Calculated properties

At the r²SCAN level, NbW4 in C2/m shows a D(EF) with spin-orbit interaction of 0.35 per eV per atom and a cohesive energy including spin-orbit coupling of 7.39 eV/atom. At the r²SCAN level, Heusler TmAu2In in Fm-3m (remark: metallic, and in good metals electrons carry most of the heat) shows a B/G ratio of 4.40, a compressional wave velocity of 3.19 km/s, a transverse wave speed cT of 1.33 km/s, a mean acoustic wave velocity of 1.51 km/s, a θ_Debye of 164 K and a lower limit of lattice thermal conductivity of 0.44 W/(m·K). At the r²SCAN+rVV10 level, PaO2Cl in Cmcm shows a CBM effective mass of 16.00 m_e. At the r²SCAN level, Ir3CoSc2Si4 in P-4m2 shows a CIE L* of 76, a CIELAB a* of 0.00, a colour coordinate b* of 2 and a CIE 1976 a,b chroma of 2. At the r²SCAN level, SnPd14Mn in P4/mmm shows a theoretical band gap Eg of 0.00 eV. According to r²SCAN, Ga4ZrSc in Immm has an elastic modulus c11 of 196 GPa, an elastic modulus c12 of 87.7 GPa, an elastic modulus c13 of 58.7 GPa, an elastic modulus c22 of 103 GPa, an elastic modulus c23 of 86.0 GPa and an elastic modulus c33 of 198 GPa. At the r²SCAN+U level, NH5VSe2O7 in P21/m shows an elastic modulus c44 of 9.6 GPa, an elastic modulus c55 of 20.1 GPa, an elastic modulus c66 of 25.2 GPa, an elastic modulus c15 of -6.6 GPa, an elastic modulus c25 of -8.7 GPa and an elastic modulus c35 of -5.9 GPa. According to r²SCAN, Ni4YbAs2 in P42/mnm has a barycentre of the filled part of the As 4s band referenced to the Fermi energy of -12.38 eV, an arsenic 4p occupation number per atom of 3.8 and a barycentre of the filled part of the As 4p band referenced to the Fermi energy of -4.69 eV. According to r²SCAN, PdRh2Mo in Pmmn has an Im ε_inter at ħω = 3 eV of 32 and an Im ε_inter at ħω = 5 eV of 7.9. According to r²SCAN, ZnSr3Sb2O9 in P-3m1 has a shortest Sb–O distance of 1.93 Å, a shortest Zn–O distance of 2.06 Å and a shortest Sr–O distance of 2.77 Å. According to r²SCAN, Ba3Zn3In8 in Immm has a ρλ along the worst axis of 35.7 ×10⁻¹⁶ Ω m². At the r²SCAN level, Ca2PtCu4Ge3 in P-4m2 shows a platinum 5d occupation number per atom of 9.2, a barycentre of the filled part of the Pt 5d band referenced to the Fermi energy of -3.19 eV, a copper 3d occupation number per atom of 9.7, a barycentre of the filled part of the Cu 3d band referenced to the Fermi energy of -3.32 eV, a germanium 4s occupation number per atom of 1.6 and a barycentre of the filled part of the Ge 4s band referenced to the Fermi energy of -8.78 eV. According to r²SCAN, SnHf2P in P63/mmc has a Hf 5d projected DOS at the Fermi level (states/eV per Hf atom) of 0.97, a Sn 5s projected DOS at the Fermi level (states/eV per Sn atom) of 0.042, a Sn 5p projected DOS at the Fermi level (states/eV per Sn atom) of 0.61 and a P 3p projected DOS at the Fermi level (states/eV per P atom) of 0.096. According to r²SCAN, CaCu2 in P6/mmm (remark: metallic, and in good metals electrons carry most of the heat) has a B/G ratio of 2.31, a compressional wave velocity of 4.41 km/s, a transverse wave speed cT of 2.31 km/s, a mean acoustic wave velocity of 2.58 km/s, a θ_Debye of 286 K and a lower limit of lattice thermal conductivity of 0.70 W/(m·K). At the r²SCAN level, magnesium chromate in Cmcm shows an average Bader charge of Mg of 1.78 e, an average Bader charge of Cr of 2.22 e and an average Bader charge of O of -1.00 e. At the r²SCAN level, InZn2La4 in R-3m shows a net magnetic moment μ of 0.00 μB/atom. According to r²SCAN+rVV10, MgAgKCl6 in C2 has an energy above hull (E_hull) of 84 meV atom⁻¹, an atomisation energy per atom of 2.95 eV/atom and a crystallographic density Dx of 2.61 g/cm^3. According to r²SCAN, SnTcHf in I4/mmm has an average Bader charge of Hf of 1.48 e, an average Bader charge of Tc of -0.83 e and an average Bader charge of Sn of -0.65 e. At the r²SCAN level, MgZrSb in P4/nmm shows a real dielectric function ε1(633 nm) of 17 and an imaginary part of the dielectric function at 633 nm of 13. According to r²SCAN+rVV10, Pd2NiSe6 in C2/m has a mean Bader atomic volume of nickel of 10.4 Å^3, a mean Bader atomic volume of palladium of 15.2 Å^3 and a mean Bader atomic volume of selenium of 24.6 Å^3. According to r²SCAN, Zn4Ca2GeSi3 in P-4m2 has a Ca 3d projected DOS at the Fermi level (states/eV per Ca atom) of 0.11, a Zn 3d projected DOS at the Fermi level (states/eV per Zn atom) of 0.011, a Ge 4s projected DOS at the Fermi level (states/eV per Ge atom) of 0.059, a Ge 4p projected DOS at the Fermi level (states/eV per Ge atom) of 0.28 and a Si 3p projected DOS at the Fermi level (states/eV per Si atom) of 0.26. According to r²SCAN+rVV10 shifted to the HSE06 gap, HfPbTl2Se4 in C2/c has a refractive index at 589 nm nearly normal to the ab plane of 3.66, a refractive index n along [010] at λ = 589 nm of 3.79 and a 589 nm refractive index along an indicatrix axis inclined at 9° to a of 3.84. At the r²SCAN level, Sc2Gd2Ge2O in I4/mmm shows an average Bader charge of Gd of 1.40 e, an average Bader charge of Sc of 1.54 e, an average Bader charge of Ge of -2.19 e and an average Bader charge of O of -1.49 e. At the r²SCAN level, SnAu2Ag9 in P4/mmm shows a CIE L* of 93, a CIELAB a* of -2, a colour coordinate b* of 7 and a CIE 1976 a,b chroma of 7.